DFT results

According to r²SCAN+D3(BJ), FrRbK₂OI₂ [I4mm] (remark: doubtful) has a hole effective mass (harmonic mean over directions) of 2.033 m_0.
According to DFT-PBEsol, SnGe2SiTe8 [P-4] has a hole effective mass (harmonic mean over directions) of 0.384 m_0, a G_VRH of 5.40 GPa, a polycrystalline Young's modulus (Hill) of 14.31 GPa, an elastic constant C11 of 25.26 GPa and an elastic constant C12 of 0.52 GPa.
At the DFT (r2SCAN) level, SrHfV₂O₈ [C2/m] (ε_[001] = -1.5%, uniaxial) shows a theoretical lowest direct bandgap of 3.564 eV.
At the PET-OMAD-S (machine-learned potential) level, MgCd₂S₂Se [P1] shows a formation energy of -0.80 eV per atom.
According to PET-OMat-S (machine-learned potential), RuNiGe₂ [Fm3̄m] has a formation energy of -0.01 eV per atom.
At the DFT-PBEsol level, CdPb₃Sn₂S₆ [Pm] (remark: without LO-TO splitting) shows a top zone-centre optical mode of 245 cm⁻¹.
At the optB86b-vdW level, Cd₂HgSe₃ [Cmc2₁] shows a theoretical VBM–CBM gap of 0.00 eV.
At the DFT (r2SCAN) level, MgAlIn₂ [I4̄m2] ((001) biaxial strain, ε = -3%) (remark: without LO-TO splitting) shows a top zone-centre optical mode of 217 cm⁻¹.
At the PET-OMat-S (machine-learned potential) level, InAlN2 [R3m] (+1.6% biaxial strain in the (10-10) plane) shows a mean κ_lat (T = 300 K) of 62.70 W/(m·K), a κ_L (⊥ c, 300 K) of 68.40 W/(m·K), a lattice thermal conductivity parallel to c (300 K) of 51.29 W/(m·K) and a direction-averaged lattice contribution to the thermal conductivity at 300 K with every element isotopically pure of 63.27 W/(m·K).
At the HISS level, SnHg4Se2Te3 [R3m] shows a theoretical VBM–CBM gap of 0.00 eV.
According to LC-ωPBE, PbZnS₂ [Pmn2₁] (1 GPa) has a cell volume per atom of 25.5 Å3/atom.
According to PET-MAD-S 1.6 (machine-learned potential), Au3CuAg2 [C2/m] (-1.5% uniaxial strain along [010]) has a cell volume per atom of 16.6 Å3/atom.
At the DFT-PBEsol level, HfV₂In₄ [I4/mmm] shows a lowest Γ-point phonon frequency excluding acoustic modes (imaginary reported as negative) of 55.91 cm⁻¹.
At the BEEF-vdW level, Fe₃MnB₂ [Fmm2] shows a DOS near E_F (about ±0.4 eV) of 0.856 states/eV per atom, a spin polarization ratio near the Fermi energy of -4.38 % and a largest local magnetic moment (spin contribution) of 1.985 μB.
According to rVV10, TeCl [C2/m] has a cell volume per atom of 30.0 Å3/atom.
According to PBEsol+D4, KIBr₂ [R3̄m] has an elastic constant C13 of 7.90 GPa, an elastic constant C33 of 20.55 GPa, an elastic constant C44 of 7.57 GPa, a Hill-averaged Poisson ratio of 0.381, a v_L (polycrystal) of 2.097 km s⁻¹ and a polycrystalline shear wave velocity of 0.919 km s⁻¹.